1. BiIn2Sb in P-4m2, No. 115: PET-OMAD-S (machine-learned potential) modulus of rigidity (Hill average) 17.61 GPa, polycrystalline Young's modulus (Hill) 45.51 GPa, ω_max(Γ) of the simulation cell 167.2 1/cm, enthalpy of mixing ΔH_mix from the F-43m end members InSb and InBi 4.609 meV per atom, Poisson's ratio ν_H in the Hill approximation 0.292, longitudinal sound velocity v_l (polycrystalline) 3.054 km/s